Compound	Case	Functional	Remark	Base-10 logarithm of the equilibrium fractional coverage of the intact adsorbate at 250 °C, without reactions
amorphous SiO2 with 4.1 OH per 100 Å² of surface	bis(ethylcyclopentadienyl)ruthenium adsorbed on a full inhibitor layer of butyl(dimethylamino)dimethylsilane (bound by SiMe2(nBu)(NMe2) + H* → SiC6H15* + C2H7N; 2.1 per nm²), A = 1.45 nm², P = 10 Pa	transition-state theory on ωB97M-V//r2SCAN+rVV10	not checked against measurements; one patch of a glass that a learned potential made; the slab has a lower form; with estimated vibrations	-6.9